First-principles data

formula & symmetry & system & functional & remark & result \\
\hline
the reaction SiFI2* → SiFI* + I* on Si-terminated HfSi(210) (axes b < c < a) & - & - & r²SCAN+rVV10//rev-vdW-DF2 & the same calculation in rev-vdW-DF2 missed its lab check & activation barrier from the adsorbed reactant 0.10 eV \\
unsupported 6-cation-layer Hf$_{0.5}$Zr$_{0.5}$O$_{2}$ (001) slab cleaved from the monoclinic P21/c phase & - & Hf and Zr in alternate planes, 2×1 cell, bare, doped with 1 La for Hf and 1 F for O per 53 Å² cell, dopants in the outermost cation layer at the face with the lower vacuum level before doping & r²SCAN+rVV10 & not checked against measurements; the k-mesh can miss a band edge & ionisation energy (face with the higher vacuum level before doping) 8.11 eV; ionisation energy (face with the lower vacuum level before doping) 6.71 eV; electron affinity (face with the higher vacuum level before doping) 3.74 eV; electron affinity (face with the lower vacuum level before doping) 2.34 eV; computed band gap (counting any surface states) 4.37 eV \\
Ti$_{2}$AlN (titanium aluminum nitride) & P6$_{3}$/mmc & O$_\text{i}$ defect, most stable site, O next to 3 Al and 2 Ti, O taken from H2O with release of H2 & r²SCAN+rVV10 on rescaled r²SCAN geometries & not checked against measurements & solution energy (without zero-point energy) -1.41 eV; solution energy (with zero-point energy from r2SCAN) -1.63 eV \\
bare WC(0001), ending in W & - & ordered monolayer of the thiol C10H5F17S (R-SH → RS* + ½ H2, R = 1H,1H,2H,2H-perfluorodecyl), 2.73 molecules per nm², 1 per cell & optB88-vdW on rev-vdW-DF2 geometries & this kind of calculation missed its lab check; such changes were mostly too negative; noisy by about 0.05 eV & change in work function on coating -1.31 eV \\
initially bare NbN(100), after replacing 2.6 N per nm² by 3 Cl each & - & removal of one surface atom as NbCl5(g), 0.78 nm² cell & RPBE//r²SCAN+rVV10 & not checked against measurements; an upper bound & removal energy (at the easiest site found, with any ligands taken from the surface) 2.89 eV \\
amorphous 3:2:1 indium-gallium-zinc oxide & - & O atom (bonded to 3 In and 1 Ga at 1.88 to 2.35 Å), defect-free, quenched sample 6 & DFT (r2SCAN) & such values missed their lab check; a learned potential made the glass & quadrupole coupling C_Q of ¹⁷O 2.72 MHz; field-gradient asymmetry η 0.75 \\
hydroxylated ZnO(10$\bar{1}$0) surface of wurtzite with 3.0 terminal OH, 3.0 bridging OH and 3.0 H$_{2}$O molecules per nm² & - & C atom (in C6H18N3Sn; bonded to 3 H and N; one of 6 alike) of the adsorbed product of the step O-H* + Sn(NMe2)4 → O-Sn(NMe2)3* + HNMe2, coverage 0.75 per nm² & r²SCAN ΔSCF on r²SCAN+rVV10 geometries & not checked against measurements; the product may have lower forms & core-level C 1s binding-energy shift (relative to C bonded to 3 H and N in gaseous Sn(NMe2)4) -0.75 eV; initial-state part of the C 1s shift (relative to C bonded to 3 H and N in gaseous Sn(NMe2)4) -0.04 eV; final-state (screening) part of the C 1s shift (relative to C bonded to 3 H and N in gaseous Sn(NMe2)4) -0.71 eV \\
amorphous Ga-Zn-O with Ga:Zn = 1:2 & - & O atom (bonded to 2 Ga and 1 Zn; 3.41 Å from the defect) at interstitial H (charge +1; as a hydroxyl; nearest metals Zn at 2.4 Å, Ga at 2.4 Å, Zn at 2.5 Å, Zn at 2.7 Å and Ga at 2.9 Å) & DFT (r2SCAN) & not checked against measurements; a learned potential made the glass; without the cell's charged background, about 0.2 eV higher per unit of positive charge; with the core hole its sign may differ & initial-state O 1s binding-energy shift (relative to its element's mean in the defect-free film) 0.49 eV; initial-state O 1s binding-energy shift (relative to the same atom without the defect) 0.07 eV \\
orthorhombic Pca2_1 ZrO$_{2}$:Mg (3.12% of cation sites) with compensating vacancies on 1.56% and additional uncompensated vacancies on 1.56% of the O sites & - & stress-free, one quasi-random Zr31MgO62 cell, uniform polarization reversal through the tetragonal structure & DFT-LDA & not checked against measurements & switching barrier 35.1 meV per formula unit; energy of the reversed state relative to the start, with the dopants left in place 15.6 meV per formula unit; spontaneous polarization (half the charge switched along c) 52.1 μC/cm² \\
silicon (100) surface, initially bare with p(2×2) buckled dimers, with 5.1 × 10¹⁴ I atoms/cm² adsorbed & - & removal of one surface atom as SiI(g), 1.18 nm² cell & HSE06//r²SCAN+rVV10 & not checked against measurements; an upper bound & removal energy (at the easiest site found, with any ligands taken from the surface) 5.47 eV \\
OH adsorbed on Mo(110) precovered with 1.7 C6H6 per nm² & - & 1.75 nm² cell & rev-vdW-DF2 & - & net Bader charge on the adsorbate -0.65 e; work function change on adsorption -0.14 eV; highest harmonic wavenumber of the adsorbate 3624 cm-1 \\
regular Ge-Ge bond with added H and F near the interface of GeO2 on Ge(001) & - & 1.1 Å into the Ge from interface 1 & HISS & one site in one model; shallow levels aren't counted & stable charge across the gap of Ge 0.00 e \\
germanium (100) surface, initially bare with p(2×2) buckled dimers, with 7.8 × 10¹⁴ Cl atoms/cm² adsorbed & - & removal of one surface atom as GeCl4(g), 1.28 nm² cell & RPBE//r²SCAN+rVV10 & not checked against measurements; a rebuilt layer, which a real surface needn't reach; an upper bound & removal energy (at the easiest site found, with any ligands taken from the surface) 0.55 eV \\
W(CO)$_{6}$ on fluorinated anatase TiO$_{2}$(101) (5.2 terminal and 5.2 bridging F per nm²) & - & coverage 0.86 per nm², intact & RPBE-D3//r²SCAN+rVV10 & not checked against measurements; the gap nearly closes, so it's sensitive to the cell and method & adsorption energy (negative if bound) -0.45 eV \\
amorphous TeO2 & - & reaction Te-O + NH3 → Te-NH2 + H-O of one molecule with one Te-O bond, at one 2.12 Å bond picked for a low product, with the attacked Te bonded to 4 O, and the leaving O to 2 Te at an angle of 141° to the bond & rev-vdW-DF2 on r²SCAN+rVV10 geometries & not checked against measurements; a learned potential made the glass; other bonds change too & energy of the molecule beside the bond before it reacts (relative to the free gas and the empty glass) 0.99 eV \\
aqueous-phase reaction of HF$_{2}$⁻ with SiF$_{3}$-SiH(SiH$_{3}$)$_{2}$ (Si cluster model) that breaks the Si-Si bond & - & 3 further explicit waters, etchant at 1 mol/L, associative path & ωB97M-V/SMD//B3LYP-D4 & this method missed its lab check & electronic energy of the reactant complex relative to the separated reactants -36.5 kJ/mol; electronic energy of the first transition state relative to the separated reactants (Si-F forms and H transfer) -36.1 kJ/mol; electronic energy of the first intermediate relative to the separated reactants (adduct) -85.7 kJ/mol; electronic energy of the second transition state relative to the separated reactants (Si-F forms and H transfer) -67.3 kJ/mol; electronic energy of the second intermediate relative to the separated reactants (adduct) -95.2 kJ/mol; electronic energy of the third transition state relative to the separated reactants (Si-Si breaks and 2 H transfers) -50.1 kJ/mol \\
short-circuited TiN(111)/Hf$_{0.5}$Zr$_{0.5}$O$_{2}$(001)/TiN(111) capacitor with a polar Pca2_1 film and Ti-terminated electrodes & - & 8 cation planes thick, ordered alloy, rock-salt TiN strained to fit the film, single domain, polarization counted from cubic fluorite, with Al in place of all the outermost cations and 1/2 O removed for each outermost cation at its top interface, polarized away from the top interface & RPBE on r²SCAN+rVV10 geometries & not checked against measurements; the film became distorted at an interface & out-of-plane electric field in the film (negative if it opposes the polarization) -6.4 MV/cm \\
pristine Ru(10$\bar{1}$0) & - & recoil ejection of Ru from the surface, kick 50° from the outward normal at a random open azimuth to the Ru atom, which has 8 Ru-Ru bonds to the surface and is outermost, 0.92 nm² cell at 0 K & r²SCAN molecular dynamics & this method missed its lab check on differences between elements' cohesive energies; r2SCAN probably overstates the slab's magnetism; it probably has to squeeze past another atom; a weaker kick sends it skimming sideways, and might free it in the end; from the kinematics of one elastic head-on hit from behind, so not a sputtering threshold & minimum He ion energy to give the threshold recoil 114 eV; minimum Ne ion energy to give the threshold recoil 30.2 eV; minimum Ar ion energy to give the threshold recoil 20.6 eV; minimum Kr ion energy to give the threshold recoil 16.9 eV; minimum Xe ion energy to give the threshold recoil 17.0 eV; minimum electron energy to give the threshold recoil 514 keV \\
gaseous Fe(C12H28N2)Cl2 (C12H28N2 has SMILES CN(CCN(C)C(C)(C)C)C(C)(C)C) & - & from the crystal with space group C2/c, 2 formula units per primitive cell & r²SCAN on an unrelaxed geometry taken from a crystal & - & energy of the S = 1 state relative to the S = 2 state 118 kJ/mol; energy of the S = 0 state relative to the S = 2 state 250 kJ/mol \\
SiCl$_{4}$ adsorbed on the N-precovered (7.2 nm⁻²), Si-terminated (112) surface of tetragonal WSi$_{2}$ & - & 1.24 nm² cell & rev-vdW-DF2 & this method missed its lab check on clean surfaces; the surface itself rearranges & adsorption energy (negative if bound) -0.52 eV; change in adsorption energy from the clean surface (positive if weaker) -0.11 eV \\
TiSi$_{2}$ (titanium silicide) & Fddd & vacancy-mediated migration of K, on Si's site, paired with a vacancy of Si, axes a < b < c & DFT (r2SCAN) & - & Bader charge of K (at the transition state) 0.45 e; magnetic moment of K (at the transition state) 0 μB; relaxation volume (at the transition state) 15.4 Å³; shortest K-Ti distance (at the transition state) 2.66 Å; shortest K-Si distance (at the transition state) 2.80 Å \\
amorphous In-Ga-O with In:Ga = 2:1 & - & O atom (bonded to 2 In and 1 Ga; 2.66 Å from the defect) at an O vacancy holding two H (charge +2; as one H on metal and a hydroxyl; the missing O was bonded to 2 In and 2 Ga; nearest metals Ga at 1.9 Å, In at 2.2 Å, In at 2.3 Å, Ga at 3.3 Å and Ga at 3.5 Å) & LAK on r²SCAN geometries & such values missed their lab check; a learned potential made the glass & quadrupole coupling C_Q of ¹⁷O 5.05 MHz \\
amorphous 5:1:3 indium-gallium-zinc oxide & - & O atom (bonded to 3 In and 1 Zn at 2.04 to 2.50 Å), defect-free, quenched sample 5 & HSE06 on r²SCAN geometries & such values missed their lab check; a learned potential made the glass & quadrupole coupling C_Q of ¹⁷O 3.89 MHz \\
amorphous 1:4:1 indium-gallium-zinc oxide & - & In atom (bonded to 4 O; 3.24 Å from the defect) at an O vacancy holding two H (charge 0; as two H on metals; the missing O was bonded to 3 Ga; nearest metals Ga at 2.1 Å, Ga at 2.3 Å, Ga at 2.9 Å, Zn at 3.0 Å and Ga at 3.2 Å) & LAK on r²SCAN geometries & such values missed their lab check, which had only other elements; a learned potential made the glass; includes a lasting rearrangement of the glass & quadrupole coupling C_Q of ¹¹⁵In 202 MHz \\